Computed values

Q: What does TASK give for a Si dangling bond (backed by two C and one N) with added SH near the interface of nitrided SiO2 on 4H-SiC(11-20) (Δz = 0.7 Å into 4H-SiC from interface 2) (remark: one site in one model; shallow levels aren't counted; a lower structure may be missing)?
A: The equilibrium defect charge for any Fermi-level position in the band gap of 4H-SiC is 0.00 e.